Calculations on V_O defect in amorphous InGaZnO4 generated with a cooling rate of 270 K/ps (168-atom model no. 4, E_F = E_CBM, chemical potential from ½O2) with DD-PBE0 (remark: a learned potential made the glass; not checked against measurements) yield a formation energy at the most stable site in charge state +2 of 2.59 eV and a formation energy at the most stable site in charge state 0 of 2.65 eV. With HSE06 (relaxed in HSE06), we obtain for hydrogen interstitial (H_i) in amorphous In-Ga oxide with In:Ga = 1:5 (averaged across samples, E_F at the CBM, relative to half the H2 energy) (remark: a learned potential made the glass; not checked against measurements) a formation energy at the most stable site in charge state +1 of -0.59 eV and a lowest formation energy over sites at charge -1, considering only hydride configurations at -1 of 0.40 eV. Calculations on oxygen vacancy in amorphous In–Ga–Zn–O (In:Ga:Zn = 10:1:1) (177-atom model no. 2, E_F = E_CBM, chemical potential from ½O2) with DD-PBE0 (remark: a learned potential made the glass; not checked against measurements) yield a formation energy at the most stable site in charge state +2 of 1.75 eV and a formation energy at the most stable site in charge state 0 of 2.47 eV. Calculations on hydrogen interstitial (H_i) in amorphous In2O3 (180-atom model no. 4, E_F = E_CBM, chemical potential from ½H2) with HISS (remark: a learned potential made the glass; not checked against measurements) yield a formation energy at the most stable site in charge state +1 of -1.47 eV and a lowest formation energy over sites at charge -1, considering only hydride configurations at -1 of 0.05 eV. With hybrid DFT (HSE06), we obtain for H_i defect in amorphous In-Ga-Zn oxide, cation ratio In:Ga:Zn = 1:1:4 (156-atom model no. 1, E_F = E_CBM, chemical potential from ½H2) (remark: a learned potential made the glass; not checked against measurements) a formation energy at the most stable site in charge state +1 of -0.91 eV, a lowest formation energy over sites at charge -1, considering only hydride configurations at -1 of 0.86 eV and a formation energy at the energetically preferred site for a hydroxyl beside a pair of trapped electrons, net charge -1 of 0.02 eV. Calculations on hydrogen interstitial (H_i) in amorphous In-Ga oxide with In:Ga = 1:1 (180-atom model no. 8, E_F = E_CBM, chemical potential from ½H2) with HSE06 (relaxed in HSE06) (remark: a learned potential made the glass; not checked against measurements) yield a formation energy at the most stable site in charge state +1 of -1.05 eV, a lowest formation energy over sites at charge -1, considering only hydride configurations at -1 of 1.07 eV and a formation energy at the energetically preferred site for a hydroxyl beside a pair of trapped electrons, net charge -1 of 0.84 eV. Calculations on an O vacancy in amorphous Ga2O3 (mean over samples, Fermi level at the conduction band minimum, against ½O2) with DD-PBE0 (remark: a learned potential made the glass; not checked against measurements) yield a formation energy at the most stable site in charge state +2 of 4.58 eV and a formation energy at the most stable site in charge state 0 of 2.94 eV. Calculations on interstitial H in amorphous In-Ga-Zn oxide (In:Ga:Zn = 3:2:1) (174-atom sample no. 7, Fermi level at the conduction band minimum, against ½H2) with HISS (remark: a learned potential made the glass; not checked against measurements) yield a formation energy at the most stable site in charge state +1 of -0.90 eV, a lowest formation energy over sites at charge -1, considering only hydride configurations at -1 of 0.56 eV and a formation energy at the energetically preferred site for a hydroxyl beside a pair of trapped electrons, net charge -1 of -0.34 eV. With HISS, we obtain for interstitial H in amorphous In-Ga-Zn oxide (In:Ga:Zn = 5:1:3) (mean over samples, Fermi level at the conduction band minimum, against ½H2) (remark: a learned potential made the glass; not checked against measurements) a formation energy at the most stable site in charge state +1 of -1.19 eV and a lowest formation energy over sites at charge -1, considering only hydride configurations at -1 of 0.47 eV. With HISS, we obtain for H_i defect in amorphous In-Ga-Zn oxide, cation ratio In:Ga:Zn = 1:3:2 (168-atom model no. 2, E_F = E_CBM, chemical potential from ½H2) (remark: a learned potential made the glass; not checked against measurements; includes a lasting rearrangement of the glass) a formation energy at the energetically preferred site for a hydroxyl beside a pair of trapped electrons, net charge -1 of 0.03 eV. With HSE06 (relaxed in HSE06), we obtain for H_i defect in amorphous In-Ga-Zn oxide, cation ratio In:Ga:Zn = 4:1:1 (174-atom model no. 6, E_F = E_CBM, chemical potential from ½H2) (remark: a learned potential made the glass; not checked against measurements) a formation energy at the most stable site in charge state +1 of -1.74 eV and a lowest formation energy over sites at charge -1, considering only hydride configurations at -1 of 0.79 eV. Calculations on H_i defect in amorphous In-Ga-Zn oxide, cation ratio In:Ga:Zn = 4:2:3 (168-atom model no. 1, E_F = E_CBM, chemical potential from ½H2) with DFT (r2SCAN) (remark: a learned potential made the glass; not checked against measurements; the trap may ionise in a larger cell) yield a formation energy at the energetically preferred site for a hydroxyl beside a pair of trapped electrons, net charge -1 of 0.93 eV. With DD-PBE0, we obtain for hydrogen interstitial (H_i) in amorphous Ga-Zn oxide with Ga:Zn = 1:2 (156-atom model no. 4, E_F = E_CBM, chemical potential from ½H2) (remark: a learned potential made the glass; not checked against measurements) a formation energy at the most stable site in charge state +1 of -0.25 eV, a lowest formation energy over sites at charge -1, considering only hydride configurations at -1 of -0.25 eV and a formation energy at the energetically preferred site for a hydroxyl beside a pair of trapped electrons, net charge -1 of -0.15 eV. With HISS, we obtain for oxygen vacancy in amorphous In–Ga–O (In:Ga = 3:1) (180-atom model no. 5, E_F = E_CBM, chemical potential from ½O2) (remark: a learned potential made the glass; not checked against measurements; corrected for the glass's own relaxation) a formation energy at the most stable site in charge state +2 of 1.71 eV. With DFT (r2SCAN), we obtain for oxygen vacancy in amorphous Ga–Zn–O (Ga:Zn = 1:1) (162-atom model no. 4, E_F = E_CBM, chemical potential from ½O2) (remark: a learned potential made the glass; not checked against measurements; corrected for the glass's own relaxation) a formation energy at the most stable site in charge state +2 of 2.73 eV and a formation energy at the most stable site in charge state 0 of 2.96 eV. Calculations on hydrogen interstitial (H_i) in amorphous In-Ga oxide with In:Ga = 2:1 (180-atom model no. 8, E_F = E_CBM, chemical potential from ½H2) with HISS (remark: a learned potential made the glass; not checked against measurements) yield a formation energy at the most stable site in charge state +1 of -1.03 eV and a lowest formation energy over sites at charge -1, considering only hydride configurations at -1 of 0.59 eV. Calculations on oxygen vacancy in amorphous Ga–Zn–O (Ga:Zn = 2:1) (168-atom model no. 3, E_F = E_CBM, chemical potential from ½O2) with HISS (remark: a learned potential made the glass; not checked against measurements) yield a formation energy at the most stable site in charge state +2 of 4.12 eV and a formation energy at the most stable site in charge state 0 of 3.36 eV. With hybrid DFT (HSE06), we obtain for oxygen vacancy in amorphous In–Zn–O (In:Zn = 1:2) (156-atom model no. 5, E_F = E_CBM, chemical potential from ½O2) (remark: a learned potential made the glass; not checked against measurements) a formation energy at the most stable site in charge state +2 of 2.01 eV and a formation energy at the most stable site in charge state 0 of 2.31 eV. Calculations on H_i defect in amorphous In-Ga-Zn oxide, cation ratio In:Ga:Zn = 1:1:2 (162-atom model no. 2, E_F = E_CBM, chemical potential from ½H2) with DFT (r2SCAN) (remark: a learned potential made the glass; not checked against measurements; includes a lasting rearrangement of the glass) yield a formation energy at the energetically preferred site for a hydroxyl beside a pair of trapped electrons, net charge -1 of -0.36 eV. Calculations on oxygen vacancy in amorphous In–Ga–Zn–O (In:Ga:Zn = 3:1:1) (averaged across samples, E_F at the CBM, relative to half the O2 energy) with DD-PBE0 (remark: a learned potential made the glass; not checked against measurements) yield a formation energy at the most stable site in charge state +2 of 2.25 eV and a formation energy at the most stable site in charge state 0 of 2.43 eV. Calculations on hydrogen interstitial (H_i) in amorphous Ga-Zn oxide with Ga:Zn = 1:5 (150-atom model no. 6, E_F = E_CBM, chemical potential from ½H2) with hybrid DFT (HSE06) (remark: a learned potential made the glass; not checked against measurements; corrected for the glass's own relaxation) yield a formation energy at the most stable site in charge state +1 of -0.96 eV. With hybrid DFT (HSE06), we obtain for oxygen vacancy in amorphous In–Ga–O (In:Ga = 1:2) (180-atom model no. 4, E_F = E_CBM, chemical potential from ½O2) (remark: a learned potential made the glass; not checked against measurements) a formation energy at the most stable site in charge state 0 of 2.72 eV. Calculations on interstitial H in amorphous In-Zn oxide (In:Zn = 1:1) (162-atom sample no. 7, Fermi level at the conduction band minimum, against ½H2) with HISS (remark: a learned potential made the glass; not checked against measurements) yield a formation energy at the most stable site in charge state +1 of -1.11 eV and a lowest formation energy over sites at charge -1, considering only hydride configurations at -1 of 0.48 eV. With HSE06 (relaxed in HSE06), we obtain for H_i defect in amorphous In-Ga-Zn oxide, cation ratio In:Ga:Zn = 3:1:2 (168-atom model no. 4, E_F = E_CBM, chemical potential from ½H2) (remark: a learned potential made the glass; not checked against measurements) a formation energy at the most stable site in charge state +1 of -1.34 eV and a lowest formation energy over sites at charge -1, considering only hydride configurations at -1 of 0.85 eV.